## cubic Ga1 Gd1 O3 (space group Pm-3m), on the lattice of LaGaO3
PBEsol results
optical reflectivity at a wavelength of 589 nm: 20.20 %
589 nm refractive index: 2.536
imaginary refractive index (589 nm): 0.457
193 nm refractive index: 2.499
imaginary refractive index (193 nm): 1.603

## tetragonal Cd4 Mn1 Pd5 (space group P4/mmm)
HSE06 results
remark: not the ground state
volume: 16.8 A^3/atom